crystal; system; method; remark; result
amorphous HfO2 surface with an OH density of 6.7 nm⁻²; "reaction O-H* + Hf(NMe2)4 → O-Hf(NMe2)3* + HNMe2 (Hf(NMe2)4 = tetrakis(dimethylamido)hafnium) at a full inhibitor layer of benzoic acid (bound by PhCOOH + OH* → C7H5O2* + H2O; 5.0 per nm²), less one molecule per cell,, lateral cell area: 1.19 nm²"; HSE06-D3(BJ)//r²SCAN+rVV10; "not checked against measurements; a higher saddle may lie on the way; a surface atom is drawn up, over an unknown barrier; an unconfirmed saddle; one patch of a glass that a learned potential made; the inhibitors move aside, over an unknown barrier"; "energy of the transition state with respect to the separated reactants 2.18 eV; barrier height measured from the adsorbed state 2.98 eV; transition-state energy difference between the inhibited and uninhibited surfaces (inhibited − uninhibited, each at its best site) 4.23 eV"
a-SiO2 in the dried state (surface concentration of free OH: 1.4/nm²) with Si sites that are strained and exposed; "reaction [C6H5N]H* + Hf(NMe2)4 → [C6H5N]Hf(NMe2)3* + HNMe2 (Hf(NMe2)4 = tetrakis(dimethylamido)hafnium) at a full inhibitor layer of aniline (bound by aniline → C6H6N* + H*; 1.4 per nm²), lateral cell area: 1.45 nm²"; r²SCAN+rVV10; "an unconfirmed saddle; one patch of a glass that a learned potential made; the slab has a lower form"; "d_short(H-N) of the reacting pairs at the TS 1.02 Å; longer reacting H-N distance at the transition state 2.24 Å; d_short(Hf-N) of the reacting pairs at the TS 2.09 Å; longer reacting Hf-N distance at the transition state 2.88 Å"
TiN(100) (clean surface); "MoCl5 adsorbed on a full inhibitor layer of ethanethiol (bound by EtSH → C2H5S* + ½ H2; 5.0 per nm²), lateral cell area: 1.78 nm²"; optB88-vdW//r²SCAN+rVV10; "not checked against measurements; its electronic state is in doubt; the adsorbed precursor is ionized, so this holds only at about one per cell"; molecular E_ads, negative for exothermic adsorption -0.98 eV
bare Ru(0001) surface; "reaction RuO4 → RuO3* + O* at a full inhibitor layer of butanethiol (bound by BuSH → C4H9S* + ½ H2; 5.7 per nm²), lateral cell area 1.57 nm², under 10 Pa of gas"; transition-state theory on rev-vdW-DF2//r²SCAN+rVV10; "not checked against measurements; each molecule is taken to wait as the bound ion; from a constrained structure, not a true saddle; the adsorbed precursor is ionized, so this holds only at about one per cell; the inhibitors move aside, over an unknown barrier; the rate leaves out the wait in a deeper state, so may be far too fast; the top may be a constrained point on the way into the layer; with estimated vibrations"; Arrhenius activation energy of the reaction from the adsorbed state at 250 °C 1.55 eV
bare W(110) surface; "reaction [C4H9S]* + ZrCp(NMe2)3 → NMe2* + [C4H9S]Zr(C5H5)(NMe2)2 (ZrCp(NMe2)3 = (cyclopentadienyl)tris(dimethylamido)zirconium) at a full inhibitor layer of butanethiol (bound by BuSH → C4H9S* + ½ H2; 6.1 per nm²), less one molecule per cell,, lateral cell area 1.48 nm², under 10 Pa of gas"; transition-state theory on optB88-vdW//r²SCAN+rVV10; "not checked against measurements; from a constrained structure, not a true saddle; the reference layer relaxed to a lower form; with estimated vibrations"; log10 of the forward rate constant from the adsorbed state (s⁻¹) at 250 °C -55.9